aqueous cleavage of the B-O bond of B(OH)2-OPO(OH)2 (a cluster model of borophosphosilicate glass) by water, 3 further explicit waters, in pure water, associative path / LC-ωPBE-D3(BJ)/SMD//B3LYP-D4 (remark: this method missed its lab check) / activation free energy at 25 °C (largest rise from the reactants or any earlier minimum): 25.8 kJ/mol / log10 of the reaction rate per bond in 1/s from the Eyring equation for pure water at 25 °C: 8.3
Si–Si cleavage step involving two HF molecules in aqueous silicon etching (cluster model SiH(SiH3)2-SiH3), 3 further explicit waters, etchant at 1 mol/L, its parts already together, associative path / r2SCAN-D4/SMD//B3LYP-D4 (remark: this method missed its lab check) / activation free energy at 25 °C (largest rise from the reactants or any earlier minimum): 133.3 kJ/mol / log10 of the Eyring rate constant per bond (s⁻¹) at 25 °C and 1 M preassociated etchant: -10.6
the aqueous cleavage of the Si-C bond of Si(CH2SiH3)(OH)2-CH2SiH3 (a cluster model of SiC or SiCO) by acid hydrolysis with H3O⁺, 3 further explicit waters, etchant at 1 mol/L, direct path with no adduct / ωB97M-V/C-PCM//B3LYP-D4 (remark: this method missed its lab check; a lower path may exist; probably too high, as the hydronium must stay beside the bond) / activation free energy at 25 °C (largest rise from the reactants or any earlier minimum): 153.7 kJ/mol / common logarithm of the transition-state theory (TST) rate per bond per second in 1 molar etchant at 25 °C: -14.1
HF-mediated hydrolysis of the Si–F bond on halogen-etched silicon in aqueous media (cluster model: SiH2(SiH3)–F), 3 further explicit waters, etchant at 1 mol/L, associative path / DLPNO-CCSD(T)/CBS//B3LYP-D4 plus ωB97M-V/SMD solvation (remark: this method missed its lab check) / activation free energy at 25 °C (largest rise from the reactants or any earlier minimum): 72.3 kJ/mol / common logarithm of the transition-state theory (TST) rate per bond per second in 1 molar etchant at 25 °C: 0.1
the aqueous cleavage of the Ge-O bond of GeCl3-OGeH3 (a cluster model of GeO2) by HF2⁻, 3 further explicit waters, etchant at 1 mol/L, associative path / ωB97M-V/SMD//B3LYP-D4 (remark: this method missed its lab check; rough, as its top isn't a saddle) / activation free energy at 25 °C (largest rise from the reactants or any earlier minimum): 39.1 kJ/mol / common logarithm of the transition-state theory (TST) rate per bond per second in 1 molar etchant at 25 °C: 5.9 / Eyring log(k2/M⁻¹ s⁻¹) per bond at 25 °C and infinite dilution: 5.9
aqueous reaction In(OH)2(H2O)-OSi(OH)3 + F⁻ (In–O cleavage, In silicate cluster model), 3 further explicit waters, etchant at 1 mol/L, a path on which the metal first binds the new group / ωB97M-V/SMD//B3LYP-D4 (remark: this method missed its lab check; the metal has fewer neighbors than in many solids, so may react far more easily than its film; the metal may hold too few waters; ωB97M-V's barriers on metals are below measured ones; forms with a further bridge, which can be much lower, were left out) / activation free energy at 25 °C (largest rise from the reactants or any earlier minimum): 38.6 kJ/mol / common logarithm of the transition-state theory (TST) rate per bond per second in 1 molar etchant at 25 °C: 6.0
Si–Si bond cleavage in the SiGe cluster model SiH(GeH3)(SiH3)-SiH3 by F⁻ in aqueous solution, 3 further explicit waters, etchant at 1 mol/L, an alternative to the lowest path found, associative path / LC-ωPBE-D3(BJ)/SMD//B3LYP-D4 (remark: this method missed its lab check) / activation free energy at 25 °C (largest rise from the reactants or any earlier minimum): 144.4 kJ/mol
the aqueous cleavage of the Si-N bond of Si(NH2)2(OH)-NHSiH3 (a cluster model of silicon nitride) by HF, 3 further explicit waters, etchant at 1 mol/L, an alternative to the lowest path found, associative path / r2SCAN-D4/SMD//B3LYP-D4 (remark: this method missed its lab check; ωB97M-V's Si-N barriers are far below those from measured etch rates) / activation free energy at 25 °C (largest rise from the reactants or any earlier minimum): 43.0 kJ/mol
HF-mediated Si–N bond breaking with H3O⁺ participation in the Si(NH2)(OH)2-N(SiH3)2 cluster model of SiN_x in aqueous media, 3 further explicit waters, etchant at 1 mol/L, its parts already together, associative path / ωB97M-V/C-PCM//B3LYP-D4 (remark: this method missed its lab check; probably overstates the barrier, as another protonated group would leave first; ωB97M-V's Si-N barriers are far below those from measured etch rates) / activation free energy at 25 °C (largest rise from the reactants or any earlier minimum): 33.8 kJ/mol / log10 of the Eyring rate constant per bond (s⁻¹) at 25 °C and 1 M preassociated etchant: 6.9
H2O2-mediated Si–O bond scission in the SiO2 model cluster Si(OH)3-OSiH3 in water without cleavage of the etchant's O–O bond, 3 further explicit waters, etchant at 1 mol/L, associative path / LC-ωPBE-D3(BJ)/SMD//B3LYP-D4 (remark: this method missed its lab check) / activation free energy at 25 °C (largest rise from the reactants or any earlier minimum): 97.7 kJ/mol / common logarithm of the transition-state theory (TST) rate per bond per second in 1 molar etchant at 25 °C: -4.3
Ge–Ge oxidation by H2O2(aq) in the GeH(GeH3)2-GeH3 cluster model of Ge, 3 further explicit waters, etchant at 1 mol/L, one-step oxidation / ωB97M-V/SMD//B3LYP-D4 (remark: this method missed its lab check; B3LYP-D4 and ωB97M-V disagree, so the saddle may be misplaced; probably too high, as this functional overestimates saddles with a long O-O bond; ωB97M-V's barriers for Ge and SiGe are far above those from measured etch rates) / activation free energy at 25 °C (largest rise from the reactants or any earlier minimum): 178.8 kJ/mol / common logarithm of the transition-state theory (TST) rate per bond per second in 1 molar etchant at 25 °C: -18.5 / Eyring log(k2/M⁻¹ s⁻¹) per bond at 25 °C and infinite dilution: -18.5
HOCl-induced oxidation in water of the Ge–Si linkage in a GeH2(SiH3)–SiH3 cluster representing SiGe, 3 further explicit waters, etchant at 1 mol/L, one-step oxidation / LC-ωPBE-D3(BJ)/SMD//B3LYP-D4 (remark: this method missed its lab check; ωB97M-V's barriers for Ge and SiGe are far above those from measured etch rates) / activation free energy at 25 °C (largest rise from the reactants or any earlier minimum): 118.5 kJ/mol / common logarithm of the transition-state theory (TST) rate per bond per second in 1 molar etchant at 25 °C: -8.0
hydrolysis of Si(OH)F2–OSiH3 (a cluster mimicking SiO2) at the Si–O bond promoted by H3PO4(aq), 3 further explicit waters, etchant at 1 mol/L, associative path / LC-ωPBE-D3(BJ)/SMD//B3LYP-D4 (remark: this method missed its lab check) / activation free energy at 25 °C (largest rise from the reactants or any earlier minimum): 59.3 kJ/mol / common logarithm of the transition-state theory (TST) rate per bond per second in 1 molar etchant at 25 °C: 2.4
Si–O bond cleavage by H3PO4 in the low-k organosilicate cluster model Si(CH3)(OH)2-OSi(OH)3 in aqueous solution, 3 further explicit waters, etchant at 1 mol/L, associative path / LC-ωPBE-D3(BJ)/SMD//B3LYP-D4 (remark: this method missed its lab check) / activation free energy at 25 °C (largest rise from the reactants or any earlier minimum): 84.0 kJ/mol / common logarithm of the transition-state theory (TST) rate per bond per second in 1 molar etchant at 25 °C: -1.9
aqueous Si-O scission with H3PO4 as the etching species (Si(OH)2F-OSi(OH)3 cluster for SiO2), 3 further explicit waters, etchant at 1 mol/L, associative path / ωB97M-V/SMD//B3LYP-D4 (remark: this method missed its lab check) / activation free energy at 25 °C (largest rise from the reactants or any earlier minimum): 51.5 kJ/mol / common logarithm of the transition-state theory (TST) rate per bond per second in 1 molar etchant at 25 °C: 3.8 / Eyring log(k2/M⁻¹ s⁻¹) per bond at 25 °C and infinite dilution: 3.8
aqueous cleavage of the In-O bond of In(OH)2(H2O)-OSi(OH)3 (a cluster model of a silicate of In) by water, 3 further explicit waters, in pure water, hydrolysis / PBE0-D3(BJ)/SMD//B3LYP-D4 (remark: this method missed its lab check; the metal has fewer neighbors than in many solids, so may react far more easily than its film; the metal may hold too few waters; ωB97M-V's barriers on metals are below measured ones; forms with a further bridge, which can be much lower, were left out) / activation free energy at 25 °C (largest rise from the reactants or any earlier minimum): 31.7 kJ/mol / log10 of the reaction rate per bond in 1/s from the Eyring equation for pure water at 25 °C: 7.2
the aqueous cleavage of the Si-N bond of SiF2-NH in the ring SiF2NH(SiH2NH)2 (a cluster model of silicon nitride) by HF, 3 further explicit waters, etchant at 1 mol/L, an alternative to the lowest path found, associative path / PBE0-D3(BJ)/SMD//B3LYP-D4 (remark: this method missed its lab check; ωB97M-V's Si-N barriers are far below those from measured etch rates) / activation free energy at 25 °C (largest rise from the reactants or any earlier minimum): 62.1 kJ/mol
Al–O bond cleavage by NH3 in the aluminum silicate cluster model Al(OH)2(H2O)-OSi(OH)3 in aqueous solution, 3 further explicit waters, etchant at 1 mol/L, a path on which the metal first binds the new group / ωB97M-V/C-PCM//B3LYP-D4 (remark: this method missed its lab check; the metal has fewer neighbors than in many solids, so may react far more easily than its film; the metal may hold too few waters; ωB97M-V's barriers on metals are below measured ones; forms with a further bridge, which can be much lower, were left out) / activation free energy at 25 °C (largest rise from the reactants or any earlier minimum): 52.1 kJ/mol / common logarithm of the transition-state theory (TST) rate per bond per second in 1 molar etchant at 25 °C: 3.7
Ge–O bond cleavage in GeF3-OGe(OH)3 (a cluster model of GeO2) by HF2⁻ in aqueous solution, 3 further explicit waters, etchant at 1 mol/L, an alternative to the lowest path found, associative path / r2SCAN-D4/SMD//B3LYP-D4 (remark: this method missed its lab check; rough, as a constrained structure stands in for a saddle) / activation free energy at 25 °C (largest rise from the reactants or any earlier minimum): 54.7 kJ/mol
the aqueous cleavage of the Si-O bond of Si(OSiH3)F2-OSiH3 (a cluster model of SiO2) by two HF, 3 further explicit waters, etchant at 1 mol/L, its parts already together, an alternative to the lowest path found, associative path / LC-ωPBE-D3(BJ)/SMD//B3LYP-D4 (remark: this method missed its lab check) / activation free energy at 25 °C (largest rise from the reactants or any earlier minimum): 56.0 kJ/mol
aqueous reaction Si(CH3)2(OH)-OSiH3 + H2O (Si–O cleavage, low-k organosilicate cluster model), 3 further explicit waters, in pure water, an alternative to the lowest path found, associative path / LC-ωPBE-D3(BJ)/SMD//B3LYP-D4 (remark: this method missed its lab check) / activation free energy at 25 °C (largest rise from the reactants or any earlier minimum): 128.6 kJ/mol
the aqueous cleavage of the Si-O bond of Si(CH3)3-OSiH3 (a cluster model of a low-k organosilicate) by F⁻ with NH4⁺, 3 further explicit waters, etchant at 1 mol/L, its parts already together, an alternative to the lowest path found, direct path with no adduct / LC-ωPBE-D3(BJ)/SMD//B3LYP-D4 (remark: this method missed its lab check) / activation free energy at 25 °C (largest rise from the reactants or any earlier minimum): 92.0 kJ/mol
Si–Si bond rupture in aqueous medium with HF2⁻ as the etching species (silicon represented by the cluster Si(OH)3–SiH3), 6 further explicit waters, etchant at 1 mol/L, associative path / r2SCAN-D4/SMD//B3LYP-D4 (remark: this method missed its lab check) / activation free energy at 25 °C (largest rise from the reactants or any earlier minimum): 58.7 kJ/mol / common logarithm of the transition-state theory (TST) rate per bond per second in 1 molar etchant at 25 °C: 2.5
aqueous cleavage of the B-O bond of B(OH)2-OSi(OH)3 (a cluster model of borosilicate glass) by HF with HCl, 3 further explicit waters, etchant at 1 mol/L, its parts already together, associative path / PBE0-D3(BJ)/SMD//B3LYP-D4 (remark: this method missed its lab check) / activation free energy at 25 °C (largest rise from the reactants or any earlier minimum): 36.5 kJ/mol / log10 of the Eyring rate constant per bond (s⁻¹) at 25 °C and 1 M preassociated etchant: 6.4